DFT results

Calculations on silver arsenide (AgAs2) (space group #14) with vdW-DF-cx (remark: doubtful: it includes the strain energy of another functional's geometry) yield a formation energy of 0.13 eV per atom.
Calculations on BeCd2SeTe2 (space group #119) with DFT-r2SCAN yield a formation energy of -0.56 eV per atom.
Calculations on a Re dopant on a Mg site (Re_Mg) in magnesium metasilicate post-perovskite (with 16.7% rhenium) with optB88-vdW yield a computed maximum gap around the Fermi energy of 2.790 eV and a computed ε(lowest unoccupied) − ε(highest occupied) of 0.251 eV. Experiment gives undoped MgSiO3 (enstatite, Pbca) a band gap of 8.8 eV (300 K, normal-incidence specular reflectance).
Calculations on an As dopant on a Si site (As_Si) (5-fold site) in calcium platinum gallium silicide (Ca2Pt7GaSi3) (space group #119) (1 of 6 replaced) with PET-OMAD-S (machine-learned potential) yield an energy of substitution of 0.82 eV.